Calculated properties

At the rev-vdW-DF2 level, the reaction Ta(N(CH3)2)4(NH3)* → Ta(N(CH3)2)4(NH2)* + H* on N-terminated ε-TaN(10-11) shows a N-H distance in the transition state (breaking bond) of 1.30 Å, a magnitude of the transition state's imaginary frequency (rigid slab) of 1156 cm-1, a net Bader charge on the adsorbate in the transition state of -0.08 e and a zero-point correction to the forward barrier of -0.18 eV.

At the rev-vdW-DF2 level, the reaction NH3* → NH2* + H* on Ru(0001) precovered with 1.3 hfac per nm² (1.59 nm² cell, hfac: hexafluoroacetylacetonate) shows a N-H distance in the transition state (breaking bond) of 1.63 Å, a magnitude of the transition state's imaginary frequency (rigid slab) of 1092 cm-1, a net Bader charge on the adsorbate in the transition state of -0.17 e and a zero-point correction to the forward barrier of -0.27 eV.

According to rev-vdW-DF2, NH3* → NH2* + H* on Rh(111) at a MeCp precoverage of 1.9 nm⁻² (surface cell area 1.57 nm²) has a N-H distance in the transition state (breaking bond) of 1.65 Å, a magnitude of the transition state's imaginary frequency (rigid slab) of 909 cm-1, a net Bader charge on the adsorbate in the transition state of -0.22 e and a zero-point correction to the forward barrier of -0.27 eV.

According to rev-vdW-DF2, the reaction Mo(NH3)(PF3)5* → Mo(NH2)(PF3)5* + H* on Mo/N-terminated β-Mo2N(001) has a N-H distance in the transition state (breaking bond) of 1.43 Å, a magnitude of the transition state's imaginary frequency (rigid slab) of 1321 cm-1, a net Bader charge on the adsorbate in the transition state of -0.65 e and a zero-point correction to the forward barrier of -0.19 eV.